When Fr1 Pd1 S2 (Cmcm, no. 63) is calculated with r2SCAN (remark: doubtful: two programs disagree under PBEsol), the ΔE$_f$ is -0.66 eV atom⁻¹.
We ran r2SCAN+rVV10 on Ba1 Bi2 S4 (R$\bar{3}$m, no. 166) and found that its CBM effective mass is 0.33 m0.
We ran HSE06+D3(BJ) on TiTeS2 (Pmn21) and found that its enthalpy of mixing ΔH$_{mix}$ from the P21/m end members TiS$_3$ and TiTe$_3$ is -7.145 meV atom⁻¹.
We ran r2SCAN+rVV10 on Ba1 N2 Sn1 (P4/nmm, no. 129) and found that its atomic volume is 17.7 Å³ per atom.
When Rh2CdHg3 (Cmmm) (+3% uniaxial strain along [010]) is calculated with PBEsol (remark: without LO-TO splitting), the highest phonon wavenumber at q = 0 (without LO–TO splitting) is 167 1/cm.
We ran r2SCAN+D3(BJ) on Cd1 Pb1 Se1 Te1 (P3m1, no. 156) (cell parameters taken from CdSnSeTe) and found that its nearest-neighbor distance averaged over all atoms is 2.789 Å and its average distance from the Pb site to its first coordination shell is 2.916 Å.
We ran r2SCAN on beta-MgAgSb (P4/nmm) (+2.25% biaxial strain in the (100) plane, other dimensions held) (remark: without LO-TO splitting) and found that its highest phonon wavenumber at q = 0 (without LO–TO splitting) is 182 1/cm.
We ran PBEsol on SrAg6F8 (R-3) (-1.5% uniaxial strain along [1-100]) and found that its atomic volume is 15.2 Å³ per atom.